2H-tungsten(IV) selenide, Va_Se–P_Se, C_3v-symmetric center with charge 0, 2H host at measured lattice parameters / HSE06 / average distance between the defect P atom and 3 neighboring W atoms: 2.345 Å